| Crystal | Symmetry | System | experiment | Functional | Remark | Electron affinity χ [eV] |
|---|---|---|---|---|---|---|
| InP | P42/mnm | (100) surface, 17.9 Å film | InP (F-43m): electron affinity 4.3 eV ((100) face, cleaned and annealed surface, UV photoemission) | HSE12s | - | 4.0 |
| NaO(11-20) surface | P63/mmc | d_slab = 7.4 Å | - | r²SCAN | - | 0.8 |
| Pb2PdCl6(001) surface | P21/c | d_slab = 12.1 Å | - | rev-vdW-DF2 | - | 4.9 |
| wurtzite AlP | P63mc | (11-20) surface, 3.9 Å film | - | r²SCAN | - | 3.6 |
| SrPbSe2 | P4/mmm | (110) surface, 15.4 Å film | - | r2SCAN+SOC | - | 3.9 |
| ZrTiGe2O8(010) surface | Cmm2 | d_slab = 9.8 Å | - | r²SCAN | - | 5.7 |
| LaSO | Cmce | (110) surface, 10.7 Å film | - | DFT-LDA | - | 2.2 |
| LiTl2GaF6 | P-3m1 | (11-20) surface, 11.7 Å film | - | r²SCAN | - | 2.2 |
| NiO2 | P63mc | isolated sheet, 2-layer slab | - | rev-vdW-DF2 | - | 7.3 |
| Pd2Te2SeS | P21 | (100) surface, 6.1 Å film | - | HSE | doubtful: this k-mesh is coarse for a metal | 4.4 |
| Hf2PtSe4Te2 | - | sheet | - | GGA-PBEsol | doubtful | 4.5 |
| Mg2ZnO3(100) surface | Cmc21 | d_slab = 9.8 Å | - | r²SCAN | - | 2.6 |